{"formula": "La4SnPS2", "sg": "P2/m", "xc": "r2SCAN+rVV10", "absorption of a small sphere in water (400 to 700 nm) [μm²/μm³]": 15, "absorption of a small sphere in water (700 to 1350 nm) [μm²/μm³]": 9.2}
{"formula": "AlPdNi6", "sg": "P4/mmm", "xc": "r2SCAN meta-GGA", "absorption of a small sphere in water (400 to 700 nm) [μm²/μm³]": 17, "absorption of a small sphere in water (700 to 1350 nm) [μm²/μm³]": 3.8}
{"formula": "FeMo2Ta3", "sg": "P4/mmm", "xc": "r2SCAN meta-GGA", "absorption of a small sphere in water (400 to 700 nm) [μm²/μm³]": 12, "absorption of a small sphere in water (700 to 1350 nm) [μm²/μm³]": 4.3}
{"formula": "SnCu5Ge", "sg": "P4/mmm", "xc": "r2SCAN meta-GGA", "absorption of a small sphere in water (400 to 700 nm) [μm²/μm³]": 23, "absorption of a small sphere in water (700 to 1350 nm) [μm²/μm³]": 3.5}
{"formula": "YScS2", "sg": "R-3m", "xc": "r2SCAN meta-GGA", "absorption of a small sphere in water (400 to 700 nm) [μm²/μm³]": 63, "absorption of a small sphere in water (700 to 1350 nm) [μm²/μm³]": 3.0}
{"formula": "Sn3Au4Ag2", "sg": "C2/m", "xc": "r2SCAN meta-GGA", "absorption of a small sphere in water (400 to 700 nm) [μm²/μm³]": 17, "absorption of a small sphere in water (700 to 1350 nm) [μm²/μm³]": 3.5}
{"formula": "Zn8Cu3Zr3", "sg": "Immm", "xc": "r2SCAN meta-GGA", "absorption of a small sphere in water (400 to 700 nm) [μm²/μm³]": 19, "absorption of a small sphere in water (700 to 1350 nm) [μm²/μm³]": 5.2}
{"formula": "RhTi3Zr2", "sg": "R-3m", "xc": "r2SCAN meta-GGA", "absorption of a small sphere in water (400 to 700 nm) [μm²/μm³]": 13, "absorption of a small sphere in water (700 to 1350 nm) [μm²/μm³]": 4.1}
{"formula": "Ti4AsN3", "sg": "P63/mmc", "xc": "r2SCAN meta-GGA", "absorption of a small sphere in water (400 to 700 nm) [μm²/μm³]": 23, "absorption of a small sphere in water (700 to 1350 nm) [μm²/μm³]": 3.2}
{"formula": "Pd3Au", "sg": "Imm2", "xc": "r2SCAN meta-GGA", "absorption of a small sphere in water (400 to 700 nm) [μm²/μm³]": 18, "absorption of a small sphere in water (700 to 1350 nm) [μm²/μm³]": 4.3}
{"formula": "Ga2AuBaGe", "sg": "I4mm", "xc": "r2SCAN meta-GGA", "absorption of a small sphere in water (400 to 700 nm) [μm²/μm³]": 14, "absorption of a small sphere in water (700 to 1350 nm) [μm²/μm³]": 6.3}
{"formula": "Zn2Au5Ag", "sg": "Pbam", "xc": "r2SCAN meta-GGA", "absorption of a small sphere in water (400 to 700 nm) [μm²/μm³]": 26, "absorption of a small sphere in water (700 to 1350 nm) [μm²/μm³]": 1.3}
{"formula": "Zn3Ag9Sr", "sg": "C2/m", "xc": "r2SCAN meta-GGA", "absorption of a small sphere in water (400 to 700 nm) [μm²/μm³]": 21, "absorption of a small sphere in water (700 to 1350 nm) [μm²/μm³]": 2.4}
{"formula": "Dy4BIBr4", "sg": "C2/m", "xc": "r2SCAN+rVV10", "absorption of a small sphere in water (400 to 700 nm) [μm²/μm³]": 12, "absorption of a small sphere in water (700 to 1350 nm) [μm²/μm³]": 9.2}
{"formula": "Ga2Mg4Ba", "sg": "Cmmm", "xc": "r2SCAN meta-GGA", "absorption of a small sphere in water (400 to 700 nm) [μm²/μm³]": 16, "absorption of a small sphere in water (700 to 1350 nm) [μm²/μm³]": 5.4}
{"formula": "InCaSe2", "sg": "P4/mmm", "xc": "r2SCAN+rVV10", "absorption of a small sphere in water (400 to 700 nm) [μm²/μm³]": 5.4, "absorption of a small sphere in water (700 to 1350 nm) [μm²/μm³]": 25}